formula; case; theory; remark; E_seg at the most stable segregation site, relative to a substitutional site in bulk CoSi2 (negative if bound) [eV]
B substituting for Si at the Σ11 (113)[1-10] symmetric tilt grain boundary in fluorite CoSi2; one solute atom per 0.94 nm²; r²SCAN; not checked against measurements; -1.25